DFT results

Formula, Symmetry, System, Theory, Remark, Log10 of the solubility in S atoms per host atom (100 °C), Log10 of the solubility in S atoms per host atom (400 °C), Log10 of the solubility in S atoms per host atom (800 °C)
NbAl3 (niobium trialuminide), #139, "S in an interstitial position, in equilibrium with S2 at 1 bar, compound phases excluded", PBEsol on rescaled r2SCAN geometries, not checked against measurements, -41.5, -25.3, -17.8